Computed values

PtLi5 (space group C2/m); r2SCAN; enthalpy of formation -0.28 eV per atom
orthophosphoric acid (space group Cm, no. 8), at 4 GPa; HSE06+BSE; Eb^exc of the direct-exciton ground state 1.106 eV; refractive index n at 589 nm with electron-hole interaction 1.660; vs lab value: H3PO4 (P21/c) at ambient pressure: refractive index 1.455 (at 589 nm, least principal value)
Ru2Rh3Ag3 (space group Pmm2, no. 25); r2SCAN (remark: doubtful: it includes the strain energy of another functional's geometry); enthalpy of formation 0.40 eV per atom
C6HI2N3O6 (space group C2, no. 5); SevenNet-0+D3(BJ) (machine-learned potential); enthalpy of formation -0.08 eV per atom